Relaxed structures from a DFT study of CF2 adsorbed on bare GaP(110)

They can include metastable forms and reference structures, such as a clean host or a free molecule. Learned potentials proposed many of the starting structures, and made any amorphous part.

A slab (CF2Ga30P30), relaxed in r2SCAN+rVV10 with the first 24 atoms held:
63
Lattice="11.5331 0 0 0 10.8735 0 0 0 25" pbc="T T F"
P 1.923 1.507 5
P 5.767 1.509 5
P 9.61 1.507 5
P 1.922 6.945 5.001
P 5.767 6.945 5
P 9.611 6.945 5.001
Ga 0 0.376 5.609
Ga 3.845 0.375 5.609
Ga 7.688 0.375 5.609
Ga 0 5.812 5.609
Ga 3.845 5.813 5.609
Ga 7.689 5.813 5.609
Ga 1.923 2.694 7.054
Ga 5.767 2.695 7.055
Ga 9.611 2.694 7.054
P 0 4.058 7.123
P 3.844 4.06 7.124
P 7.689 4.06 7.124
Ga 1.922 8.131 7.055
Ga 5.767 8.131 7.055
Ga 9.611 8.131 7.055
P 0 9.496 7.125
P 3.844 9.496 7.125
P 7.689 9.496 7.125
P 1.919 1.376 9.044
P 5.767 1.371 9.04
P 9.611 1.376 9.04
Ga 0.003 5.447 9.041
Ga 3.845 5.442 9.044
Ga 7.69 5.441 9.043
P 1.925 6.825 9.049
P 5.767 6.82 9.047
P 9.61 6.823 9.048
Ga 11.53 10.87 9.049
Ga 3.841 10.87 9.052
Ga 7.69 10.869 9.056
Ga 1.916 2.699 11.024
Ga 5.783 2.689 11.013
Ga 9.624 2.685 11.025
P 3.847 4.044 10.956
P 7.701 4.047 10.954
P -0.001 4.067 10.956
Ga 1.916 8.138 11.043
Ga 5.767 8.126 11.043
Ga 9.595 8.139 11.038
P 3.844 9.498 10.986
P 7.675 9.509 10.976
P 11.524 9.5 10.98
Ga 3.835 0.392 12.491
Ga 11.525 0.39 12.492
Ga 3.829 5.789 12.472
Ga 7.688 5.789 12.474
Ga 11.527 5.812 12.482
Ga 7.741 0.234 12.665
P 1.916 1.526 13.088
P 5.748 1.549 13.092
P 9.621 1.544 13.078
P 1.92 6.936 13.093
P 5.758 6.902 13.078
P 9.598 6.939 13.091
C 7.183 10.44 14.515
F 6.237 9.62 14.831
F 7.543 0.201 15.584
